Simulation summary

| compound | symmetry | case | method | remark | result |
|---|---|---|---|---|---|
| P-for-Ni substitution at the CSL interface of NiAl(110) and WC-type TaN(0001) (Ta-terminated) | - | most stable site, one solute atom per 1.51 nm², matched at 13:20 surface cells, rotated by 16.1°, TaN strained by 1.5% and -0.6% | r²SCAN | an idealized interface, with no sites tried inside the TaN | shortest P-Ni distance from the solute 2.17 Å; shortest P-Al distance from the solute 2.34 Å; shortest P-Ta distance from the solute 2.39 Å; Bader charge of the P solute -1.86 e; Voronoi volume of the P solute 13.3 Å³ |
| Ge dangling bond (Ge_3≡Ge•) with added H near the HfO₂/Ge(001) interface | - | 0.4 Å into the Ge from interface 1, the upper (001) face of Ge against HfO2 | r²SCAN | one site in one model; a lower structure may be missing; not checked against measurements | passivation reaction energy (negative if exothermic) exchanging atoms with H2 molecules (Fermi level at mid-gap of Ge) -0.28 eV |
| Sn_Ni in NiSi₂(111) (Si-terminated, site depth 3.8 Å) | - | - | rev-vdW-DF2 | metastable, as a structure with a displaced host atom lies over 1 eV lower | height of Sn above the clean surface's top atoms -3.53 Å; displacement of Sn from the lattice site 0.28 Å; distance from Sn to the nearest Si 2.63 Å; Bader charge of Sn 0.09 e; largest displacement of a host atom 0.70 Å |
| hydroxylated monoclinic ZrO2(-111), with 4.5 bridging OH per nm² | - | reaction O-H* + ZrCp(NMe2)3 → O-Zr(NMe2)3* + CpH (first ligand exchange), 1.33 nm² cell | r²SCAN+rVV10 | a more strongly bound state lies off this path | zero-point correction to the adsorption energy before reaction 0.02 eV |
| amorphous oxide with a metal composition of In:Ga:Zn = 4:2:3 | - | O atom (bonded to 2 In and 2 Zn; 2.74 Å from the defect) at interstitial H (charge -1; as a hydroxyl; nearest metals In at 2.3 Å, In at 2.5 Å, Zn at 2.5 Å, In at 2.6 Å and In at 2.8 Å) | r²SCAN | not checked against measurements; a learned potential made the glass; metals trap two of the electrons, and in HSE06 such forms are almost never as stable as charge +1; without the cell's charged background, about 0.2 eV higher per unit of positive charge; with the core hole its sign may differ | initial-state O 1s binding-energy shift (relative to its element's mean in the defect-free film) -0.30 eV; initial-state O 1s binding-energy shift (relative to the same atom without the defect) 0.22 eV |
| CH₃NH₂(ads) → CH₃(ads) + NH₂(ads) on PtSi(011) with Si termination, axes b < a < c | - | - | RPBE//rev-vdW-DF2 | - | activation barrier from the adsorbed reactant 1.81 eV; energy of the transition state relative to the gas-phase reactant 0.91 eV |
| free-standing (110) slab of tetragonal (P42/nmc) Hf₀.₅Zr₀.₅O₂ with 2 cation layers | - | indexed on a 3.6 × 3.6 × 5.2 Å cell, Hf and Zr in alternate planes, in-plane lattice relaxed, with areas as cut, bare, held to its symmetry | LDA on r²SCAN+rVV10 geometries | not checked against measurements; the film left that phase as it relaxed, and what it became depends on the search | excess energy per surface area (mean of both faces, relative to the crystal) 2.869 J/m²; energy relative to the bulk monoclinic (P21/c) phase 2432.5 meV per cation; magnitude of the difference between its faces' vacuum levels 0.01 eV |
| reaction SiH2Cl2* → SiHCl2* + H* on Si-terminated CoSi2(111) precovered with 5.4 SiCl per nm² | - | 1.12 nm² cell | harmonic transition-state theory on r²SCAN+rVV10//rev-vdW-DF2 | the same calculation in rev-vdW-DF2 missed its lab check on clean surfaces' barriers | log10 of the forward rate constant in s⁻¹ (200 °C) 5.2; log10 of the forward rate constant in s⁻¹ (300 °C) 6.4; log10 of the forward rate constant in s⁻¹ (400 °C) 7.2; log10 of the backward rate constant in s⁻¹ (300 °C, per site at unit coverages) 3.3; log10 of the reaction probability per collision from the gas (300 °C, if the layer doesn't block it) -5.1 |
| polar orthorhombic (Pca21) HfO₂ | - | (011) film at +2% biaxial strain, lowest unconstrained path found for polarization reversal in 32 formula units | r²SCAN+rVV10 | not checked against measurements | switching barrier 27.0 meV per formula unit |
| hexagonal Ru | #194 | unsupported 1.17-nm-thick nanosheet with (10-10) faces, made, 10 atomic layers, both faces Ru-terminated and cut 0.78 Å above the next layer, with 8.7 N atoms/nm² adsorbed in an ordered layer on the top face, 300 K, current along [0001] | r²SCAN | not checked against measurements; magnetic here, unlike the bulk, perhaps spuriously; functionals differ widely on its moments | ballistic conductance per width (Fermi level shifted by -0.2 eV) 11.8 G₀/nm; ballistic conductance per width (Fermi level shifted by -0.1 eV) 11.9 G₀/nm; ballistic conductance per width (Fermi level shifted by +0.1 eV) 13.6 G₀/nm; ballistic conductance per width (Fermi level shifted by +0.2 eV) 13.6 G₀/nm |
| free-standing monolayer 2H-WSe2 | - | - | dielectric-dependent range-separated hybrid r²SCAN | - | calculated band gap 2.58 eV |
| vitreous InGaZnO₄ | - | reaction In-O + H2O → In-OH + H-O of one molecule with one In-O bond, at one 2.19 Å bond picked as typical, with the attacked In bonded to 6 O, and the leaving O to 4 In at angles of 108°, 112° and 139° to the bond | r²SCAN on r²SCAN+rVV10 geometries | not checked against measurements; a learned potential made the glass; other bonds change too; the search is unsure in glasses with a metal | energy of the molecule beside the bond before it reacts (relative to the free gas and the empty glass) 0.43 eV |